When TiNi2SiO6 [No. 182] is calculated with r²SCAN+U, the largest site-resolved magnetic moment is 1.69 μB, the μ_0M_s is 0.00 T and the energetic preference for ferromagnetism over the lowest-lying alternative ordering is -1 meV per magnetic atom.

When Nb11FeO12 [No. 139] is calculated with r²SCAN, the D_calc is 7.11 g/cm³, the energy relative to the most stable decomposition products is 59 meV per atom, the cohesive energy per atom is 6.71 eV per atom and the DOS at the Fermi level is 0.34 per eV per atom.

We ran HSE on aragonite CaCO3 and found that its calculated electronic band gap is 6.22 eV.

When ScBiTe3 [No. 166] is calculated with r²SCAN+rVV10, the calculated electronic band gap is 0.16 eV.

We ran r²SCAN on Mo2Cu2O5 [No. 2] and found that its magnetic moment is 0.00 μB per atom.

We ran r²SCAN+rVV10 on Co2BPSe6 [No. 2] and found that its formation energy per atom is -0.33 eV per atom.

When TaOs3Tl4O12 [No. 5] is calculated with r²SCAN+rVV10, the largest site-resolved magnetic moment is 1.04 μB, the μ_0M_s is 0.00 T and the energetic preference for ferromagnetism over the lowest-lying alternative ordering is -194 meV per magnetic atom.

When Mn2SeS [No. 187] is calculated with HSE, the HSE06 mean altermagnetic band splitting is 0.264 eV.

When SrBa3O3 [No. 194] is calculated with r²SCAN, the formation energy per atom is -2.26 eV per atom.

When CoGd [No. 194] is calculated with r²SCAN, the bulk modulus B is 71 GPa.

When In4Mn3Zn2Bi2Te7Se [No. 25] is calculated with r²SCAN+rVV10, the D_calc is 5.73 g/cm³ and the cohesive energy per atom is 3.00 eV per atom.

When InSi [No. 164] is calculated with r²SCAN, the average volume per atom is 25.1 Å3/atom.

When Ni2NbO5 [P-1] is calculated with HSE, the largest site-resolved magnetic moment is 1.70 μB, the μ_0M_s is 0.00 T and the energetic preference for ferromagnetism over the lowest-lying alternative ordering is -1 meV per magnetic atom.

We ran r²SCAN+rVV10 on h-BN [No. 194] and found that its D_calc is 2.34 g/cm³ and its cohesive energy per atom is 6.94 eV per atom. As measured, BN (P63/mmc) has a density of 2.255 g/cm³ (hexagonal, specific gravity) and a cohesive energy of 6.6 eV per atom (hexagonal).

When PON [No. 24] is calculated with r²SCAN+rVV10, the average volume per atom is 12.2 Å3/atom.

When alpha-B [No. 166] is calculated with r²SCAN, the modulus of elasticity in shear is 210 GPa and the Young's modulus (Y) is 476 GPa. In the lab, B (amorphous) shows a Young's modulus of 441 GPa (rods, about 99 wt% boron). In the lab, B (phase not stated) shows a shear modulus of 179.2 GPa.

We ran r²SCAN+D4 on Hg3Sb2Se3 [No. 160] and found that its average volume per atom is 29.6 Å3/atom.

We ran r²SCAN+rVV10 on Bi3AlInCu3 [No. 129] and found that its formation energy per atom is 0.07 eV per atom.

When GeRuSiO6 [No. 113] is calculated with r²SCAN, the D_calc is 5.95 g/cm³, the energy relative to the most stable decomposition products is 75 meV per atom, the cohesive energy per atom is 5.48 eV per atom and the DOS at the Fermi level is 0.12 per eV per atom.

We ran r²SCAN+rVV10 on Zr(CO3)2 [P31c] and found that its calculated electronic band gap is 4.21 eV.

We ran r²SCAN on Au3Mn2Si [No. 11] and found that its D_calc is 11.71 g/cm³, its energy relative to the most stable decomposition products is 51 meV per atom, its cohesive energy per atom is 3.80 eV per atom and its DOS at the Fermi level is 0.29 per eV per atom.

We ran r²SCAN on Ir3MnBa3O14 [No. 8] and found that its stabilisation energy of the lowest-energy order found (collinear or non-collinear) with respect to the candidate's own magnetic order is 15.9 meV per magnetic atom, its stabilisation energy of non-collinear magnetic order at fixed crystal structure is 0.0 meV per magnetic atom, its energy gain of noncollinear order over the lowest collinear state is 0.0 meV per magnetic atom, its energy gain of noncoplanar order over the lowest coplanar or collinear state is 0.0 meV per magnetic atom, its energy of the FM state above the lowest magnetic order (collinear or noncollinear) is 32 meV per magnetic atom and its net magnetization after relaxing the spin orientations is 0.03 T.

When MgSiN2 [No. 166] is calculated with r²SCAN, the D_calc is 3.98 g/cm³, the energy relative to the most stable decomposition products is 291 meV per atom and the cohesive energy per atom is 5.07 eV per atom. As measured, MgSiN2 (Pna21) has a density of 3140 kg/m³ (ceramic, 300 K).

We ran HSE on AlV2O4 [I-4m2] and found that its HSE06 mean altermagnetic band splitting is 0.147 eV.